We ran PBE on the (110) face of LCO [P4/mmm] (8.3 Å film) and found that its work function is 4.7 eV. As measured, LiCoO2 (R-3m) has a work function of 4.36 eV (p-type).
When a two-dimensional (2D) nanosheet of HfVSe₄ [P2/m] (2 layers) is calculated with PBE, the theoretical band gap is 0.0 eV.
We ran PBEsol on a slab cut parallel to the (001) plane of scandium mononitride (about 11 Å thick) and found that its work function is 3.6 eV.
We ran HSE06@PBE on the (100) face of Pb₂Si₃C₅ [C2] (15.0 Å film) and found that its theoretical smallest direct gap is 1.497 eV.
We ran PET-OMat-S (machine-learned potential) on the (101̄0) face of hcp hafnium [P6₃/mmc] (5.5 Å film) and found that its surface energy is 2.0 J/m2.
When YScGaAlN₄ [P2/m] is calculated with LAK, the hole mass (harmonic mean over directions) is 0.358 m_e.
We ran PBE on the (001) face of lanthanum dodecaboride [Fm3̄m] (7.6 Å film) and found that its mean distance to the nearest neighbour is 1.761 Å, its distance between the film's outermost nuclei is 5.855 Å and its shortest distance between two atoms is 1.642 Å.
When a two-dimensional (2D) nanosheet of iridium(III) bromide [C2/m] (2 layers) is calculated with HSE06@PBE, the theoretical smallest direct gap is 2.920 eV.